DFT results

| compound | symmetry | system | method | result | expt. |
|---|---|---|---|---|---|
| HfCu₂S₃ | P31c, no. 159 | - | r2SCAN meta-GGA | density 6.21 g/cm³; energy above competing phases -14 meV/atom; cohesive energy 4.87 eV/atom | - |
| HgLi₂SiTe₂S₂ | C2, no. 5 | - | r2SCAN meta-GGA | density 4.65 g/cm³; energy above competing phases 77 meV/atom; cohesive energy 3.09 eV/atom | - |
| Ta₂SbSe₂ | P2₁/m, no. 11 | - | r²SCAN+D3 | density 10.10 g/cm³; energy above competing phases 14 meV/atom; states at Fermi level 0.30 per eV per atom | - |
| In₄Cd₈Ag₄TeSe₁₅ | Pm, no. 6 | - | HSEsol | density 5.77 g/cm³; energy above competing phases 5 meV/atom | - |
| In₂Nb₇C₆ | R3̄m, no. 166 | - | r2SCAN meta-GGA | density 7.88 g/cm³; energy above competing phases 15 meV/atom; cohesive energy 6.95 eV/atom; states at Fermi level 0.29 per eV per atom | - |
| Ag₁₈Ba₃K₂ | P6/mmm, no. 191 | - | r²SCAN+rVV10 | density 6.34 g/cm³; cohesive energy 2.90 eV/atom; states at Fermi level 0.375 per eV per atom | - |
| Zn₄Ni₃Ti | R3̄m, no. 166 | - | DFT (PBEsol) | density 8.14 g/cm³; energy above competing phases 136 meV/atom; states at Fermi level 0.75 per eV per atom | - |
| Al₂Pb₂O₅ | Pbam, no. 55 | - | r2SCAN meta-GGA | density 6.99 g/cm³; energy above competing phases 164 meV/atom; cohesive energy 5.23 eV/atom | Al2Pb2O5 (cubic): density = 6650 kg/m³ |
| Mg2GeTe4 | Pnma | - | r²SCAN+rVV10 | density 4.95 g/cm³; energy above competing phases 26 meV/atom; cohesive energy 3.12 eV/atom | - |
| In₆CuRh₅ | Pmmn, no. 59 | - | r²SCAN+rVV10 | density 10.74 g/cm³; energy above competing phases 46 meV/atom; cohesive energy 4.49 eV/atom; states at Fermi level 0.35 per eV per atom | - |
| AlIr₂La₂ | C2/c, no. 15 | - | r2SCAN meta-GGA | density 10.23 g/cm³; energy above competing phases -23 meV/atom; cohesive energy 6.02 eV/atom; states at Fermi level 0.42 per eV per atom | - |
| InTlTeO₆ | P4̄2₁m, no. 113 | - | r²SCAN+rVV10 | density 7.85 g/cm³; energy above competing phases 43 meV/atom; cohesive energy 4.03 eV/atom | - |
| Re2Se3S | P-1 | - | r²SCAN+rVV10 | density 8.71 g/cm³; energy above competing phases 25 meV/atom; cohesive energy 5.03 eV/atom | - |
| La2SiTe2 | P21/m | - | r2SCAN meta-GGA | density 5.57 g/cm³; energy above competing phases 164 meV/atom; cohesive energy 4.80 eV/atom; states at Fermi level 0.28 per eV per atom | - |
| Ag2HgGeTe3Se | Cm | - | r²SCAN+rVV10 | density 6.60 g/cm³; energy above competing phases 27 meV/atom; cohesive energy 2.79 eV/atom | - |
| ZnTi₂CsSb₅ | Cmmm, no. 65 | - | r²SCAN+rVV10 | density 5.84 g/cm³; energy above competing phases 97 meV/atom; cohesive energy 3.29 eV/atom; states at Fermi level 0.45 per eV per atom | - |
| Zn₂SbN₃ | C2/m, no. 12 | - | r²SCAN+rVV10 | density 7.64 g/cm³; energy above competing phases 214 meV/atom; cohesive energy 3.27 eV/atom | - |
| Cs2Sr2W3O12 | P213 | no spin | r2SCAN meta-GGA | density 4.60 g/cm³; cohesive energy 5.96 eV/atom | - |
| Nb₂Zr₂C₃As | P6₃/mmc, no. 194 | - | DFT (PBEsol) | density 7.46 g/cm³; energy above competing phases 38 meV/atom; states at Fermi level 0.50 per eV per atom | - |
| MoLaO₄Cl | P2₁/c, no. 14 | - | r2SCAN meta-GGA | density 4.92 g/cm³; energy above competing phases -33 meV/atom; cohesive energy 5.95 eV/atom | - |
| LiAgSiS3 | C2221 | - | r2SCAN meta-GGA | density 3.23 g/cm³; energy above competing phases 6 meV/atom; cohesive energy 3.83 eV/atom | - |
| MoSeS | Cm | - | r2SCAN meta-GGA | density 5.61 g/cm³; energy above competing phases 0 meV/atom; cohesive energy 4.56 eV/atom | - |
| B3 AlP | - | - | r2SCAN meta-GGA | density 2.34 g/cm³; energy above competing phases -589 meV/atom; cohesive energy 4.24 eV/atom | density = 2.4 g/cm³ (cubic, 300 K), cohesive energy = 193 kcal/mol |
| Cd₂Ca₃O₅ | C2/m, no. 12 | - | r²SCAN+rVV10 | density 5.31 g/cm³; energy above competing phases -1 meV/atom; cohesive energy 4.86 eV/atom | - |